Q: What does PBE+D3(BJ) give for W3MoSe4Te4 (space group Pm)?
A: The formation energy per atom is -0.35 eV atom⁻¹.

Q: What does DFT-PBE give for an ultrathin sheet of WMoTeS3?
A: The formation energy per atom is -0.59 eV atom⁻¹.

Q: What does DFT-PBE give for monoclinic HfTiS2Se2 (space group Cm) (remark: doubtful: it includes the strain energy of another functional's geometry)?
A: The formation energy per atom is -1.30 eV atom⁻¹.

Q: What does DFT-PBEsol give for rhombohedral Ga2TeSe (space group R-3m)?
A: The formation energy per atom is -0.32 eV atom⁻¹.

Task: estimate the PBE+D3 result for rhombohedral Al2PAs (space group R3m) (remark: doubtful: it includes the strain energy of another functional's geometry).
Answer: formation energy per atom -0.57 eV atom⁻¹

Q: What does DFT-r2SCAN give for monoclinic Mg6S2Se3Te (space group Pm)?
A: The formation energy per atom is -1.44 eV atom⁻¹.

Task: estimate the PET-MAD-S 1.6 (machine-learned potential) result for monoclinic Ge3SnSi2N8 (space group Pm).
Answer: formation energy per atom -0.42 eV atom⁻¹

Q: What does vdW-DF-cx give for trigonal Ti2VCN2 (space group P-3m1) (remark: doubtful: it includes the strain energy of another functional's geometry)?
A: The formation energy per atom is -1.57 eV atom⁻¹.

Q: What does DFT-r2SCAN give for rhombohedral Ca3AsPO8 (space group R3m)?
A: The formation energy per atom is -2.82 eV atom⁻¹.

Task: estimate the rev-vdW-DF2 result for monoclinic InGaSSe (space group Cm).
Answer: formation energy per atom -0.57 eV atom⁻¹

Task: estimate the DFT-PBE result for LaI (space group P63/mmc).
Answer: formation energy per atom -1.18 eV atom⁻¹

Task: estimate the PET-OMat-S (machine-learned potential) result for trigonal FePd2Co3Ni3 intermetallic (space group P31m).
Answer: formation energy per atom 0.03 eV atom⁻¹

Task: estimate the PET-OMAD-S (machine-learned potential) result for tetragonal Pt4SiGe3 (space group I4mm).
Answer: formation energy per atom -0.47 eV atom⁻¹

Q: What does optB88-vdW give for In3GaSe4 (space group Pm)?
A: The formation energy per atom is -0.53 eV atom⁻¹.

Task: estimate the DFT (LDA) result for ScSbGe2Se5 (space group P3m1).
Answer: formation energy per atom -0.64 eV atom⁻¹

Task: estimate the MACE-MPA-0 (machine-learned potential) result for BaSrZrSnO6 (space group P42/mmc).
Answer: formation energy per atom -2.85 eV atom⁻¹

Task: estimate the MS2 result for Sb4SeTe5 (space group C2/m) (remark: doubtful: it includes the strain energy of another functional's geometry).
Answer: formation energy per atom -0.13 eV atom⁻¹

Task: estimate the MACE-MPA-0 (machine-learned potential) result for monoclinic barium lanthanum niobium oxide (Ba2LaNbO6) (space group C2/m).
Answer: formation energy per atom -3.13 eV atom⁻¹

Q: What does DFT-PBEsol give for hexagonal ZrTi3 intermetallic (space group P6_3/mmc)?
A: The formation energy per atom is 0.02 eV atom⁻¹.

Q: What does DFT-PBEsol give for trigonal CdHgSeTe (space group P3m1)?
A: The formation energy per atom is -0.27 eV atom⁻¹.

Task: estimate the PET-MAD-S 1.6 (machine-learned potential) result for monoclinic KSbSe2 (space group P2/c).
Answer: formation energy per atom -0.83 eV atom⁻¹

Task: estimate the DFT-r2SCAN result for orthorhombic lutetium scandium tantalum oxide (LuSc2TaO7) (space group C222_1) (remark: doubtful: it includes the strain energy of another functional's geometry).
Answer: formation energy per atom -3.66 eV atom⁻¹

Q: What does r2SCAN+rVV10 give for CoNiB2 (space group Pmn21) (remark: doubtful: it includes the strain energy of another functional's geometry)?
A: The formation energy per atom is -0.28 eV atom⁻¹.

Q: What does rev-vdW-DF2 give for monoclinic In4GaAs3Sb2 (space group Cm)?
A: The formation energy per atom is -0.13 eV atom⁻¹.